DFT results

[DFT (PBEsol)] GeSi4C4Sn in I-4 (remark: doubtful): ε(0) = 13.6
[r²SCAN+D3(BJ)-ATM] Bi1 Na2 O4 Y1 in P2/m, at 2.5 GPa: ε(0) = 44.5
[r2SCAN meta-GGA] wurtzite-stannite MgCu₂SiS₄, +1.5% equibiaxial strain in (001), other strain components zero: ε(0) = 8.2
[DFT (PBEsol)] Al1 Ga2 In1 O6 in R-3: ε(0) = 13.6
[r2SCAN meta-GGA] Ca1 Mg1 O5 Zn3 in Imm2: ε(0) = 8.0
[DFT (PBEsol)] Ge1 Se1 Te1 Tl2 in P2₁/m (remark: doubtful): ε(0) = 44.3
[DFT (PBEsol)] Ga1 In2 Na3 O6 in P-31m, +2% uniaxial deformation along [0001], cell otherwise fixed: ε(0) = 13.6
[r2SCAN meta-GGA] Al2 As1 In2 P3 in Fmm2: ε(0) = 11.3
[DFT (PBEsol)] As3 Ba3 N8 O6 P3 in P1 (remark: doubtful: the cell isn't fully relaxed): ε(0) = 12.7
[DFT (PBEsol)] chalcopyrite CuBS₂, +3% (110) biaxial strain: ε(0) = 10.1
[DFT (PBEsol)] Ge5HfN8 in R-3m (remark: doubtful): ε(0) = 26.5
[DFT-LDA] alpha-Li₂O: ε(0) = 6.9 [expt.: static permittivity 6 (at 7-15 GHz, before irradiation, microwave cavity perturbation)]
[r2SCAN meta-GGA] scheelite-type ZrSiO₄, at 5 GPa: ε(0) = 14.4 [expt.: ZrSiO4 (phase not stated) at ambient pressure: static permittivity 12 (293 K)]
[r2SCAN meta-GGA] Br5 In3 Na2 in C2/m: ε(0) = 22.6
[r2SCAN meta-GGA] Br2 Li5 N1 in Immm, at 4 GPa: ε(0) = 6.6
[DFT (PBEsol)] Ca1 S4 Sr3 in Pm-3m: ε(0) = 12.9
[DFT (PBEsol)] Ba1 Mg2 S2 Se1 in Immm: ε(0) = 14.9
[DFT (PBEsol)] Pt4SnSi3S4 in P1: ε(0) = 21.3
[r²SCAN+D4] NiAs-type MgSe: ε(0) = 14.3
[DFT (PBEsol)] Ag1 F6 Rb1 Zr1 in P312: ε(0) = 7.3
[DFT (PBEsol)] Ba5 O2 S4 Sr1 in C2/m: ε(0) = 34.4
[r2SCAN meta-GGA] Cl1 F4 Li1 in I-4: ε(0) = 5.7
[r2SCAN meta-GGA] Ca1 Cu2 S4 Si1 in I-42m, +1.6% axial strain in the [100] direction: ε(0) = 10.2
[DFT (PBEsol)] MgCdHgTe3 in Cm (remark: doubtful): ε(0) = 13.3
[DFT (PBEsol)] Ag1 Te1 Tl1 in P4/nmm (remark: doubtful): ε(0) = 31.6
[DFT (PBEsol)] Mg1 S3 Se3 Zn5 in P3m1, -1.2% (0001) biaxial strain: ε(0) = 9.0
[r2SCAN meta-GGA] Al1 Br1 Cu1 Ga1 S3 in Cm, [001]–[010] shear strain: +1.5%: ε(0) = 7.6
[DFT (PBEsol)] Ge1 S2 in Fdd2, [001]–[010] shear strain: +4.5%: ε(0) = 7.0
[DFT (PBEsol)] Br5 Li1 Na2 Tl2 in C2/m: ε(0) = 16.4
[DFT (PBEsol)] B2 S3 in Cmc2₁, +0.5% axial strain in the [100] direction: ε(0) = 8.6
[r2SCAN meta-GGA] Be1 F1 H1 in I2₁2₁2₁, -3% equibiaxial strain in (100), other strain components zero: ε(0) = 3.6
[DFT (PBEsol)] La4 N2 S3 in C2/c, +3% axial strain in the [010] direction: ε(0) = 21.0